DFT results

Compound, Symmetry, Method, Conduction-band effective mass [m0]
RbLiCd₃O₄, #8, LDA, 0.20